Computed values

According to hybrid DFT (HSE06), RbLi3BeO3 (Cmcm) has a calculated E$_{gap}$ of 5.90 eV.
At the DFT (r2SCAN) level, Na3Cu(PO4)2 (C2/m) shows a ΔE$_f$ of -2.08 eV/atom.
According to DFT (r2SCAN), ScVH$_4$ (I4$_1$/amd) has a ΔE$_f$ of -0.49 eV/atom.
At the PBE0 level, LiLuO$_2$ (I4$_1$/amd) shows a net magnetization of 0.00 μB per atom.
At the hybrid DFT (HSE06) level, CsRaBi (P4/nmm) shows a calculated E$_g$^dir of 0.75 eV.
According to DFT (r2SCAN), NpNi$_5$ (P6/mmm) has a theoretical density of 11.07 g/cm^3, an E$_{compound}$ − E$_{competing}$ phases of -21 meV/atom, a cohesive energy of 4.82 eV/atom and a D(E$_F$) of 0.86 per eV per atom.
At the DFT (r2SCAN) level, CaTcO$_4$ (I4$_1$/a) shows a theoretical density of 4.32 g/cm^3 and a cohesive energy of 5.54 eV/atom.
According to DFT (r2SCAN), Mn$_5$Co$_3$N (P4/mmm) has a calculated E$_{gap}$ of 0.00 eV.
According to hybrid DFT (HSE06), Zn$_3$MoN$_4$ (Pmn2$_1$) has a calculated E$_{gap}$ of 3.30 eV.
According to DFT-PBE, Ti$_3$Bi (Pm$\bar{3}$n) has a net magnetization of 0.00 μB per atom.
According to DFT (r2SCAN), Zr$_2$TcCo (Fm$\bar{3}$m) has a calculated E$_{gap}$ of 0.00 eV.
According to DFT (r2SCAN), BaLa$_2$PtO$_5$ (P4/mbm) has a theoretical density of 8.08 g/cm^3, an E$_{compound}$ − E$_{competing}$ phases of -42 meV/atom and a cohesive energy of 6.21 eV/atom.